Simulation summary

- BiAgAsI (#160), (11-20) surface plane, 10.4-Å-thick slab: HSE06+D3(BJ) (remark: doubtful: the cells may differ in a second way, such as a distortion that only some of them made, so their differences needn't come from the stated change) ionisation energy 5.53 eV